First-principles data

Q: What does r2SCAN give for Ca_Ba in barium copper arsenide BaCuAs [P213, no. 198] (1 in 16)?
A: The lattice constant a is 6.689 Å, the mean distance from the doped site to its 20 nearest neighbours is 3.768 Å and the change in volume per atom is -0.589 %.

Q: What does r2SCAN give for a slab model of the (10-10) surface of Sc-Rh-Cu compound Sc3RhCu2 (about 8 Å thick ({211} on the underlying cubic axes), with Au for the outermost Cu)?
A: The calculated band gap is 0.0 eV.